Simulation summary

When S at the coincidence interface of Rh(111) with Si-terminated 3C-SiC(111) (one solute atom per 0.75 nm², matched at 4:3 surface cells, rotated by 30°, SiC strained by 0.7% and 0.7%) is calculated with r2SCAN (remark: not checked against measurements; an idealized interface, with no sites tried inside the SiC; the conductor would break within itself first), the surface segregation energy, substitutional solute in bulk Rh to the Rh fracture surface, negative if bound is -3.51 eV. We ran r2SCAN on a Zn atom (bonded to 4 O and 1 H; to 5 O without the defect; 1.84 Å from the defect) at an O vacancy holding one H (charge +1; as H on metal; the missing O was bonded to 1 In, 1 Ga and 1 Zn; nearest metals Zn at 2.0 Å, Ga at 2.0 Å, In at 2.5 Å, Ga at 2.7 Å and Ga at 3.1 Å) in amorphous InGaZnO4 (remark: not checked against measurements; a learned potential made the glass; without the cell's charged background, about 0.2 eV higher per unit of positive charge; with the core hole its sign may differ) and found that its Zn 1s BE shift (initial state only) vs. mean Zn BE of the defect-free film is 0.59 eV and its Zn 1s binding energy shift in the initial-state approximation, relative to the same atom without the defect is 0.47 eV. We ran r2SCAN+rVV10 on the reaction Hf-O + H2 → Hf-H + H-O of one molecule with one Hf-O bond in HfO2 (amorphous) (for one 2.35 Å Hf–O bond chosen for its low-energy transition state, attacked Hf coordinated by 6 O, leaving O by 3 Hf, Hf–O–Hf angles 101° and 139° to that bond) (remark: this method missed its lab check on reaction energies; a learned potential made the glass; other bonds change too; the search is unsure in glasses with a metal) and found that its reaction energy relative to the gas-phase molecule and the pristine glass (negative = exothermic) is 0.39 eV. We ran rev-vdW-DF2//r2SCAN+rVV10 on the etch step *GaCl2 + *N + HF(g) + H2O(g) → *GaCl2-F + *N-H + H2O(g) (HF splitting its H-F bond over GaCl2 and N, with H2O as the proton's relay) on GaN(0001), with three Cl for every four top Ga atoms (1.05 nm² surface cell) (remark: not checked against measurements; a higher saddle may lie on the way; other bonds change too; the polar slab has an unscreened field; the saddle covers only a later part of the step) and found that its barrier height measured from the adsorbed state is 2.38 eV and its TS energy relative to separated reactants is 1.13 eV. When polar orthorhombic (Pca21) ZrO2 with La on 6.25% of the cation sites, Ge on 3.12% of the cation sites and compensating vacancies on 1.56% of the O sites (stress-free, one quasi-random Zr29La2GeO63 cell, single domain, axis 1 the long one and 3 along the polarization as counted from fluorite) is calculated with LDA (remark: not checked against measurements), the d33,f of a substrate-clamped film along the c axis is -3.45 pm/V. We ran HSE06 on the N-H pair (N_O–H_i) in zircon-type HfSiO4 (charge -1, spin 1/2, about C1 symmetry, nucleus: O with 1 Si at 1.60 Å and 2 Hf at 2.18 to 2.22 Å, 2.18 Å from the atom with the most spin) (remark: this charge is never the stable one) and found that its smallest-magnitude principal value of the ¹⁷O hyperfine tensor is 4.13 MHz, its ¹⁷O HFC principal value A_ii (second largest in magnitude) is 9.15 MHz, its ¹⁷O principal hyperfine coupling constant (largest in magnitude) is 9.59 MHz and its core correction A_1c to the ¹⁷O Fermi-contact hyperfine coupling is 0.27 MHz. When SF4Br → SF3Br + F (gas phase) is calculated with PBE0-D3(BJ)//ωB97X-D3(BJ) (remark: not checked against measurements; a species has a lower, rearranged form; the neutral has a lower form), the 0 K bond dissociation energy is 1.58 eV. When aqueous [Mn(C3H4N2)(H2O)5]²⁺ (octahedral, sextet, ligand bound by 1 ring N, protonated at ring N; ligand, in any protonation state: pyrazole) is calculated with ωB97M-V/SMD//B3LYP-D4 with no outer waters, the intrinsic atomic orbital (IAO) charge of the Mn atom is 1.46 e, the intrinsic atomic orbital charge on the pyrazole ligand is 0.11 e, the mean IAO partial charge on the H₂O ligands is 0.09 e, the highest IAO charge on any H atom is 0.435 e and the unpaired spin population on the Mn atom is 4.80. We ran PBEsol ΔSCF on r2SCAN+rVV10 geometries on an O atom (bonded to C and Ti) of intact adsorbed Ti(OiPr)4 on bare α-Al2O3(0001) (coverage 0.73 per nm²) (remark: not checked against measurements) and found that its core-level O 1s binding-energy shift (relative to O bonded to C and Ti in gaseous Ti(OiPr)4) is -0.28 eV. We ran r2SCAN on the Al-C pair (Al_In–C_O) in bixbyite In2O3 (charge +2, C1 symmetry, local vibrational mode: the 5th highest of 7, mainly a stretch of O-Al) (remark: the structure may be metastable in r2SCAN) and found that its fractional contribution to the kinetic energy of the mode from one oxygen atom located 1.77 Å from the defect aluminum is 0.71, its mode kinetic energy fraction on the defect Al is 0.20 and its angle of the mode eigenvector to a ⟨110⟩ axis at the defect's aluminum atom is 5 deg. When the Hf–Bi pair (neutral atoms, isolated) (lowest electronic state found, relative to the separated-atom limit) is calculated with scalar-relativistic PBE0 (remark: not checked against measurements), the interaction energy at a separation of 0.45 Å is 7876.3 eV, the interaction energy at a separation of 0.5 Å is 5490.9 eV, the interaction energy at a separation of 0.6 Å is 2824.3 eV, the interaction energy at a separation of 0.7 Å is 1570.0 eV, the interaction energy at a separation of 0.8 Å is 913.7 eV and the interaction energy at a separation of 0.9 Å is 552.6 eV. When polar orthorhombic (space group No. 29) Hf0.5Zr0.5O2 with Y on 6.25% of cation sites, compensating V_O on 1.56% and uncompensated V_O on 3.12% of O sites (zero stress, single Hf15Zr15Y2O61 SQS, homogeneous polarization switching via the tetragonal phase) is calculated with r2SCAN+rVV10, the average relative displacement of anions and cations on polarization reversal is 0.541 angstrom and the anion effective charge Z_eff averaged over its displacement is -1.96 e. We ran PBE0-D4//rev-vdW-DF2 on the sublimation 1/2 Cu2(C7H12N3)2(s) → CuC7H12N3(g) (C7H12N3 has SMILES C1CN=C2[N-]CCCN2C1) (molecular crystal, space group P21/c, Z = 2 in the primitive cell) (remark: the same calculation in rev-vdW-DF2 missed its lab check on differences between like compounds) and found that its sublimation energy at 0 K without ZPE is 297.6 kJ mol⁻¹ and its Δ_subH at 298 K is 291.2 kJ mol⁻¹. When the reaction N-H* + Ru(tmm)(CO)3 → N-Ru(CO)3(tmm·H)* (Ru(tmm)(CO)3 = tricarbonyl(trimethylenemethane)ruthenium) on amorphous Si2N2O with surface coverages of 1.7 nm⁻² for NH2, 3.4 nm⁻² for OH and 3.4 nm⁻² for NH (1.18 nm² supercell, gas pressure 10 Pa) is calculated with transition-state theory on optB88-vdW//r2SCAN+rVV10 (remark: r2SCAN+rVV10 missed its lab check on sticking probabilities; a lower path may exist; its edge-sharing tetrahedra may be unusually reactive; one patch of a glass that a learned potential made; the slab has a lower form; with estimated vibrations), the lg(k/s⁻¹) for the reaction starting from the adsorbed state, 250 °C is -1.0. When the Fe–Co pair (neutral atoms, isolated) (lowest state found, E_int/V_nn, with V_nn the nuclear repulsion energy) is calculated with scalar-relativistic r2SCAN (remark: not checked against measurements), the interatomic screening function at 0.25 Å separation is 0.188, the interatomic screening function at 0.3 Å separation is 0.145, the interatomic screening function at 0.35 Å separation is 0.115, the interatomic screening function at 0.4 Å separation is 0.0933, the interatomic screening function at 0.45 Å separation is 0.0725 and the interatomic screening function at 0.5 Å separation is 0.0559. When a single La impurity atom in glassy SiOₓ with x = 1.5 (ensemble mean over amorphous models, lowest-energy site in each) is calculated with PBEsol on r2SCAN geometries (remark: not checked against measurements; the glass is a bond-switching model), the (3+/+) thermodynamic transition level above the valence band edge is 0.08 eV and the (+/0) thermodynamic transition level above the valence band edge is 2.02 eV. When P on Al's site in In3AlAs4 in P-43m (an ordered alloy, with the pure elements as reservoirs) is calculated with r2SCAN+rVV10 with HSE06 band edges (remark: not checked against measurements), the formation energy ΔE_f with the Fermi level at the center of the bandgap is 2.69 eV and the thermodynamically stable charge state at E_F = E_VBM + E_g/2 is 2 e. When In2AuNa in Cmcm (relaxed using the r2SCAN functional, a the shortest axis and b the longest) is calculated with LAK + Boltzmann transport with a constant mean free path (remark: not checked against measurements), the transverse ordinary magnetoresistance Δρ/ρ_0 (three-axis mean, B × mean free path = 100 T·nm) is 2.6 %, the transverse ordinary magnetoresistance Δρ/ρ_0 (three-axis mean, B × mean free path = 1000 T·nm) is 54 %, the three-axis-averaged longitudinal orbital magnetoresistance at Bλ = 100 T·nm is 1.2 % and the three-axis-averaged longitudinal orbital magnetoresistance at Bλ = 1000 T·nm is 26 %. We ran transition-state theory on optB88-vdW//r2SCAN+rVV10 on the reaction Zr(NMe2)4 → C8H23N4Zr* + H* (by C-H scission; Zr(NMe2)4 = tetrakis(dimethylamido)zirconium) at a full inhibitor layer of aniline (bound by aniline → C6H6N* + ½ H2; 2.0 per nm²), less one molecule per cell, on W (110), bare (1.48 nm² supercell, gas pressure 10 Pa) (remark: not checked against measurements; from a constrained structure, not a true saddle; with estimated vibrations) and found that its log10(r_net / s⁻¹) per site at 150 °C, competing reactions neglected is 4.2, its log10(r_net / s⁻¹) per site at 250 °C, competing reactions neglected is 4.1 and its log10(r_net / s⁻¹) per site at 350 °C, competing reactions neglected is 4.1. We ran r2SCAN on a Zn atom (bonded to 4 O; 3.70 Å from the defect) at an O vacancy (charge +2; the missing O was bonded to 4 In; nearest metals In at 2.1 Å, In at 2.4 Å, In at 2.5 Å, In at 2.6 Å and Zn at 3.7 Å) in amorphous In-Ga-Zn oxide (In:Ga:Zn = 5:1:3) (remark: such values missed their lab check; a learned potential made the glass) and found that its zinc-67 quadrupolar coupling C_Q is 20.2 MHz and its electric field gradient asymmetry parameter is 0.58. We ran r2SCAN+rVV10 on rev-vdW-DF2 geometries on an ordered monolayer of the thiol C12H10S (R-SH → RS* + H*, R = biphenyl-4-yl, H* on a surface anion) on pristine (-111) facet of monoclinic-phase ZrO2 (remark: not checked against measurements; a small difference, which magnifies errors; at one density or more, protons moved, so the layer isn't quite the equation's product) and found that its reaction energy per additional molecule as coverage goes from 2.25 to 4.51 nm⁻² (negative if favourable) is -1.0 eV. When oxygen atom at a regular site near the amorphous HfO2/amorphous In3GaZn2O8 interface (0.1 Å into the amorphous HfO2 from interface 2, total charge +1, reaction: O-H → H on another O, sought towards the channel's middle) is calculated with r2SCAN (remark: one path at one site in one model; may include a change elsewhere in the stack; only H's modes are counted, with one too many at the saddle; not checked against measurements), the ZPE correction to the forward barrier (H) is -0.021 eV, the ΔZPE of the forward barrier for D is -0.015 eV, the zero-point energy correction to the reverse barrier for hydrogen is -0.025 eV, the ΔE_ZPE,rev (D) is -0.017 eV, the reaction-energy shift from zero-point motion for ¹H is 0.003 eV and the ZPE correction to ΔE_rxn with D in place of H is 0.002 eV. When AlMgSi in Pnma ((001) single crystal, in-plane transport perpendicular to [010], fully diffuse surface scattering (p = 0)) is calculated with r2SCAN + a Boltzmann size-effect model (remark: not checked against measurements; its bulk resistivity comes from a calculation that missed its lab check), the ρ(295 K) of a square wire, w = h = 5 nm is 139 μΩ-cm, the ρ(295 K) of a square wire, w = h = 10 nm is 87.6 μΩ-cm and the ρ(295 K) of a square wire, w = h = 20 nm is 61.3 μΩ-cm. When a cluster of 6 Ir atoms on the bare AlN(10-10) surface (without surface reaction) is calculated with PBEsol (remark: the same calculation in r2SCAN+rVV10 missed its lab check; a larger cell may hold a lower, longer shape; the flat form isn't level), the energy of the heaped or upright form less the flat-lying form is 0.78 eV. We ran harmonic transition-state theory on rev-vdW-DF2 on the reaction CH3CH2C(O)CHCHCCHCH* + O* → CH3CH2C(O)CCHCCHCH* + OH* on the Mo(110) surface (remark: this method missed its lab check on barriers) and found that its log10 of the forward rate constant in s⁻¹ at 200 °C, per site at unit coverages is -0.6, its log10 of the forward rate constant in s⁻¹ at 300 °C, per site at unit coverages is 1.8, its log10 of the forward rate constant in s⁻¹ at 400 °C, per site at unit coverages is 3.6 and its log10(k_rev/s⁻¹) at 300 °C, per site at unit coverages is 6.7. When monoclinic (P21/c) ZrO2 with La on 6.25% of the cation sites and compensating vacancies on 1.56% of the O sites (clamped to the polar phase's (001) plane at -2% biaxial strain, in its own lowest orientation, one quasi-random Zr30La2O63 cell) is calculated with r2SCAN (remark: not checked against measurements), the mean strain-clamped static permittivity, electronic plus ionic is 20.1, the static permittivity normal to the film at fixed strain, with its long axis along the film's normal and its twofold axis in the film's plane is 17.4, the ⟨ε_∞⟩ is 4.87, the smallest principal component of the clamped static dielectric tensor is 17.1, the second-largest principal static permittivity at constant strain is 21.2 and the largest principal static ε_r at constant strain is 21.9. When the Si-vacancy pair (Si_In–V_Ga) in CuAu-I ordered GaInAs2 (ordered alloy, lowest-energy configuration for each charge state) is calculated with DD-r2SCAN (remark: not checked against measurements), the defect relaxation volume in charge state -1 at E_F = E_VBM is -27.2 Å3, the defect relaxation volume in charge state -1 at E_F = E_CBM is -43.2 Å3, the dE_f/dε_∥ ((001) biaxial strain, tension positive, charge state -1, E_F = E_VBM) is 104 meV/%, the lower limit over orientations of the formation energy vs. tensile strain slope, [100] uniaxial stress in the tetragonal setting, charge -1, Fermi energy at the valence band edge is 42 meV/% and the max. dE_f/dε over orientations (uniaxial stress ∥ [100], tetragonal cell, tensile ε > 0, q = -1, E_F = E_VBM) is 60 meV/%. We ran r2SCAN-D4//PBE0-D3(BJ) on the gas-phase reaction GaH(NMe2)2 → Ga(NMe2)2 + H (remark: not checked against measurements) and found that its bond-breaking enthalpy at 298 K is 328.5 kJ mol⁻¹. We ran RPBE//r2SCAN+rVV10 on an inhibitor layer of thiophene (bound by thiophene → C4H3S* + ½ H2) on Cu (111), bare (1.48 nm² supercell) (remark: r2SCAN+rVV10 missed its lab check on layers' densities and losses; the full layer is unfavourable at 200 °C and 100 Pa) and found that its full-layer coverage, until sites run out or further molecules gain over 0.5 eV less than the first is 4.0 molecules per nm². We ran r2SCAN on Co incorporated on the Ni sublattice (Co_Ni) in B2 AlNi (remark: not checked against measurements) and found that its principal value of the isotropic elastic dipole tensor, P (positive = expansive) is 0.2 eV. When wurtzite AlN co-doped with Zn (8.33% of cation sites) and Si (8.33% of cation sites) ((0001) thin film under +3% biaxial strain, one quasirandom Al40Zn4Si4N48 supercell) is calculated with r2SCAN+rVV10, the average Born effective charge of N perpendicular to the c axis is -2.55 e and the Z*_33(N), mean, with axis 3 along c is -2.73 e. We ran rev-vdW-DF2 on the reaction AlCpCl* → Al(Cp)* + Cl* on Al/Sc-terminated Al3Sc(111) (remark: this method puts whole depositions too far uphill) and found that its ΔE_rxn (species adsorbed separately) is -0.07 eV.